First-principles data

bare Ru(0001) slab, reaction Ru(acac)3 → Ru(acac)2* + acac* (Ru(acac)3 = tris(acetylacetonato)ruthenium) at a full inhibitor layer of aniline (bound by aniline → C6H6N* + ½ H2; 1.9 per nm²), 1.57 nm² supercell, gas pressure 10 Pa
functional: transition-state theory on rev-vdW-DF2//r2SCAN+rVV10
remark: not checked against measurements; an unconfirmed saddle; its electronic state is in doubt; with estimated vibrations
log10 of the first-order rate constant for reaction of the adsorbed species, in s⁻¹, at 250 °C: -4.4

amorphous HfO2 with no terminating surface groups, reaction Ru(tmm)(CO)3 → Ru(tmm)(CO)2* + CO (Ru(tmm)(CO)3 = tricarbonyl(trimethylenemethane)ruthenium) at a full inhibitor layer of butanethiol (bound by BuSH → C4H9S* + H*; 0.8 per nm²), 1.19 nm² supercell, gas pressure 10 Pa
functional: transition-state theory on rev-vdW-DF2//r2SCAN+rVV10
remark: not checked against measurements; from a constrained structure, not a true saddle; one patch of a glass that a learned potential made; with estimated vibrations
log10 of the first-order rate constant for reaction of the adsorbed species, in s⁻¹, at 250 °C: -7.7